Calculated properties

r2SCAN+U predicts that Bi2Cu5B4O14 (space group P-1) has a shear modulus μ of 34 GPa and an E of 88 GPa.